rev-vdW-DF2//r2SCAN+rVV10 predicts that H2O2/hexagonal La2O3(0001) (clean) (coverage 0.83 per nm², reacted: split into 2 × OH (on La), 1 O-O bond opened) (remark: other products may be lower) has an adsorption energy with surface reaction, referenced to the gas-phase molecule (exothermic negative) of -1.62 eV. harmonic transition-state theory on rev-vdW-DF2 gives CH2CCH2* → CH2CCH* + H* on Hf/N-terminated HfN(100) (remark: this method missed its lab check on barriers) a decadic logarithm of the forward rate coefficient in s⁻¹ at 200 °C of 2.8, a decadic logarithm of the forward rate coefficient in s⁻¹ at 300 °C of 4.7, a decadic logarithm of the forward rate coefficient in s⁻¹ at 400 °C of 6.1, a log10 kb (s⁻¹ per site, unit coverages) at 300 °C of 4.4 and a base-10 logarithm of the reactive sticking coefficient at 300 °C of 0.0. r2SCAN + harmonic transition-state theory predicts that an N vacancy near the interface of Al2SiO5 on GaN(0001) (4.1 Å into the GaN from interface 1, the Ga face, (0001), of GaN against Al2SiO5, total charge +1, reaction: the N vacancy + H2 → 2 H on its cations) (remark: one path at one site in one model; the H2 is bound to the site; more than one step, with one saddle converged; only H's modes are counted; no tunnelling; not checked against measurements) has a hydrogen-to-deuterium isotope effect on the backward reaction rate at 125 °C of 1.2 and a hydrogen-to-deuterium isotope effect on the backward reaction rate at 400 °C of 1.2. r²SCAN gives a Sb(Si)-Si(i) pair in Si (total magnetic moment 1 μB for q = +2 and 0 μB for q = +1) (remark: it has rearranged away from the named sites; the pair isn't bound at some charges) a ΔQ (+2/+1) of 2.03 amu^½ Å and a ΔR_max between charge states +2 and +1 of 0.31 Å. r2SCAN molecular dynamics gives the recoil ejection of W from the surface of bare W(211) (kick along the outward normal to the W atom, which has 8 W-W bonds to the surface and is outermost, 0.98 nm² cell at 0 K) (remark: this method missed its lab check on differences between elements' cohesive energies; the free atom's calculated spin isn't the real one's; from the kinematics of one elastic head-on hit from behind, so not a sputtering threshold) a kinematic minimum of the He ion energy for producing the threshold recoil of 124 eV, a kinematic minimum of the Ne ion energy for producing the threshold recoil of 28.9 eV, a kinematic minimum of the Ar ion energy for producing the threshold recoil of 17.6 eV, a kinematic minimum of the Kr ion energy for producing the threshold recoil of 12.0 eV, a kinematic minimum of the Xe ion energy for producing the threshold recoil of 10.6 eV and a threshold incident electron energy Eth for knock-on ejection of 559 keV. rev-vdW-DF2 predicts that the reaction MoO(OH)Cl2* + H* → MoOCl2* + H2O* on Mo/Si-terminated tetragonal MoSi2(110) (remark: this method puts whole depositions too far uphill) has a ΔrE for separately adsorbed species of 0.42 eV. optB88-vdW on rev-vdW-DF2 geometries gives an ordered monolayer of the phosphonic acid C10H6F17O3P (R-PO(OH)2 → RPO3* + H2, R = 1H,1H,2H,2H-perfluorodecyl) on bare Ta(110) (3.72 molecules per nm², 2 per cell) (remark: this kind of calculation missed its lab check; such changes were mostly too negative; noisy by about 0.05 eV) a work function change upon coating of -0.94 eV. harmonic transition-state theory on optB88-vdW//rev-vdW-DF2 gives SiH2Cl* → SiHCl* + H* on the Si/Ti-terminated C54-TiSi2(131) surface (lattice parameters a < b < c) (remark: the same calculation in rev-vdW-DF2 missed its lab check on barriers) a decadic logarithm of the forward rate coefficient in s⁻¹ at 200 °C of 9.9, a decadic logarithm of the forward rate coefficient in s⁻¹ at 300 °C of 10.5, a decadic logarithm of the forward rate coefficient in s⁻¹ at 400 °C of 10.9 and a log10 kb (s⁻¹ per site, unit coverages) at 300 °C of 7.8. r²SCAN gives Y diffusion via vacancies in trigonal V2N (P-31m) (substitutional on the V site, paired with a V vacancy, chemical potentials limited by the elemental phases or spontaneous vacancy formation, competing compounds neglected) (remark: this method missed its lab check; diffusion in real samples may be far faster) a Q with thermal equilibrium vacancies (V-rich limit) of 4.84 eV and a Q with thermal equilibrium vacancies (N-rich limit) of 3.19 eV. r²SCAN gives an O atom (bonded to 3 Zn; to 1 In and 3 Zn without the defect; 3.13 Å from the defect) at interstitial H (charge -1; as H on metal; nearest metals Zn at 1.6 Å, Zn at 1.7 Å, Zn at 3.2 Å, Zn at 3.2 Å and Zn at 3.2 Å) in amorphous In-Zn oxide (In:Zn = 1:2) (remark: not checked against measurements; a learned potential made the glass; usually not the lowest form at this charge; without the cell's charged background, about 0.2 eV higher per unit of positive charge; with the core hole its sign may differ) an initial-state chemical shift of the O 1s binding energy from its mean in the defect-free film of -0.36 eV and an initial-state oxygen 1s core-electron binding energy minus that of the same atom without the defect of -0.10 eV. r2SCAN+rVV10 predicts that the Pt(Al) defect in tetragonal ordered Ga0.5Al0.5Sb (P-4m2) (ordered alloy) (remark: this charge state isn't settled) has a Bader charge of the Pt atom in charge state 0 of -0.78 e and a Bader charge of the Pt atom in charge state -1 of -0.83 e. r²SCAN predicts that ZrO2 in the tetragonal P42/nmc phase with 12.5% titanium substitution on the cation sublattice (εxx = εyy = -2% referred to the polar phase's (001) plane, this phase's own lowest-energy orientation, one SQS realization, Zr28Ti4O64) (remark: the same calculation in r2SCAN+rVV10 missed its lab check) has a relative energy with respect to the ferroelectric Pca2_1 film of 12.5 meV per formula unit. RPBE on r2SCAN geometries gives substitutional sodium on an tungsten site in a-WSi2 (average over sites) (remark: not checked against measurements; a learned potential made the glass; some hops don't start from their lowest state; some hops differ from the host atom's; only 1 site gave a value; sites were chosen for an easy hop of the host's atom) a dopant–vacancy pair binding energy, adjacent W vacancy, positive if attractive of 0.28 eV and a vacancy-hop activation energy relative to W self-diffusion (migration barrier difference minus binding energy) of -2.23 eV. r2SCAN+rVV10 predicts that the band of the Si-O stretch of OH bonded to Si (mixed with the motion of the slab's own bonds; the lower in wavenumber of 2 such; 2 modes per cell) at the reacting site after the step O-H* + SiH3(NiPr2) → O-SiH3* + HNiPr2 on SiO2 (amorphous, surface OH: 4.1 nm⁻²) (1.5 nm² surface cell) (remark: one small patch, and a learned potential made the glass; the product may have lower forms) has an average length of the stretching bonds of 1.628 Å, a longitudinal Cartesian force constant between the bonded atoms of 26.1 eV/Å² and a band composition (share of the assigned motion) of 65 %. HSE06 on r2SCAN geometries predicts that an O atom (bonded to 1 Ga and 2 Zn; 2.89 Å from the defect) (the lower in coupling of 2 such) at interstitial H (charge -1; as H on metal; nearest metals Zn at 1.6 Å, Ga at 2.2 Å, Ga at 2.6 Å, Ga at 3.0 Å and Zn at 3.1 Å) in amorphous 1:1:4 indium-gallium-zinc oxide (remark: such values missed their lab check; a learned potential made the glass; usually not the lowest form at this charge; includes a lasting rearrangement of the glass) has a nuclear quadrupole coupling constant C_Q of ¹⁷O of 4.80 MHz. r2SCAN molecular dynamics gives the recoil ejection of HfCl from the surface of aminated monoclinic HfO2(001), with 3.8 bridging NH2 and 3.8 bridging OH per nm², then modified (NH2 replaced by Cl: 0.9 per nm²) (kick along the outward normal to the group HfCl as a whole, which has 5 Hf-O bonds to the surface and whose Hf lies 2.54 Å below the highest atom, 1.06 nm² cell at 0 K) (remark: not checked against measurements; it probably comes clear as an ion, and the cost of making it neutral is counted; may be off, as the trajectory didn't conserve energy well; the threshold for a recoil of one of its atoms alone could be quite different) a recoil energy threshold for removal of Hf as HfClO2 of 16.9 eV. rev-vdW-DF2 gives Ru(CO)5* on RuAl(100) (Al-terminated) with 22.3 Ru per nm² pre-adsorbed (supercell area of 1.61 nm²) (remark: the program warned about an electronic state; an adsorbed state may be short-lived; it may split as it lands; the search may have missed a lower arrangement of the layer) a minimum Ru(ads)-Ru(surf) bond distance of 2.82 Å, a d_min(C–Ru), adsorbate C to surface Ru of 2.06 Å, a r_max(Ru–C), adsorbate-internal bonds of 2.09 Å and a r_max(C–O), adsorbate-internal bonds of 1.18 Å. r²SCAN gives a N(P)-V(In) pair in InP (charge -3, atom: N with 3 In at 2.12 Å, part of the defect) a ground-state Bader charge of N of -1.22 e. HSE06 on r2SCAN+rVV10 geometries predicts that cubic rocksalt (B1) ZnS with 33.3% magnesium substitution on the cation sublattice (zero external stress, random alloy modelled by one Zn32Mg16S48 SQS) (remark: not checked against measurements) has a valence band top measured from that of the wurtzite phase, using anion alignment of 0.32 eV and a LUMO level relative to the wurtzite phase's LUMO, aligned at the anions of -1.86 eV. HSE06-D3(BJ)//r2SCAN+rVV10 gives the etch step (*Si)2(*SiCl)GeCl + H(g) → (*Si)(*SiCl)GeHCl + *Si• (H• breaking the Ge-Si back bond, from the Ge side) on Si0.5Ge0.5(100)-(2×1), with one Cl on each dimer atom (at a site with one Ge that starts bonded to Cl at 2.16, Si at 2.40, Si at 2.41 and Si at 2.46 Å, whose 2.41 Å bond breaks, 1.22 nm² cell) (remark: not checked against measurements; one random arrangement of the alloy) an energy of the product state with respect to the non-interacting reactants of -0.74 eV. r²SCAN gives a non-defective Al-O bond near the Al2O3-on-In0.5Ga0.5As(001) interface (As-terminated) (1.0 Å into the amorphous Al2O3 from interface 1, the upper As-terminated (001) face of In0.5Ga0.5As against Al2O3, total charge 0, reaction: Al-O + HCl → Al-Cl + H-O) (remark: one path at one site in one model; the bonds that change differ from those named; an end point may not be fully relaxed; more than one step, with one saddle converged; the path dips below its start; not checked against measurements) an activation barrier in the forward direction of 1.24 eV. LDA predicts that polar o-Hf0.5Zr0.5O2 with 3.12% of the cations replaced by Sr and 1.56% of the O sites left vacant as compensation ((111) epitaxial film, biaxial strain of +1%, alloy modelled by one Zr16Hf15SrO63 SQS, spatially uniform switching where the spacer layers turn polar and the polar layers turn into spacers) (remark: the same calculation in r2SCAN+rVV10 missed its lab check; real films switch at far lower fields) has an intrinsic coercive field from the maximum slope of the switching path, forward of 9.6 MV/cm and a theoretical intrinsic coercivity from the steepest slope of the polarization-reversal path, backward of 9.5 MV/cm. transition-state theory on PBEsol with r2SCAN+rVV10's prefactor gives a single C adatom on 1L-WS2 (remark: the same calculation in r2SCAN+rVV10 missed its lab check on barriers; assumes that the spin changes freely along the path) a hopping rate per path in the easiest direction at 25 °C of 1.1e+07 s⁻¹, a hopping rate per path in the easiest direction at 100 °C of 1.3e+08 s⁻¹, a hopping rate per path in the easiest direction at 250 °C of 2.2e+09 s⁻¹ and a hopping rate per path in the easiest direction at 400 °C of 1.1e+10 s⁻¹. HSE06 predicts that B on Si's site with added H near the interface of nitrided SiO2 on 4H-SiC(11-20) (1.9 Å into the 4H-SiC from interface 1) (remark: one site in one model; not checked against measurements) has a dissociation energy to interstitial H 6.8 Å inside the 4H-SiC, Fermi level at the top of the 4H-SiC valence band of 2.28 eV, a binding energy (positive if bound) relative to interstitial H 6.8 Å into the 4H-SiC, Fermi level at mid-gap of 4H-SiC of 3.15 eV and a hydrogen binding energy (> 0 if bound) relative to the interstitial 6.8 Å within 4H-SiC, EF at the CBM of 4H-SiC of 0.48 eV.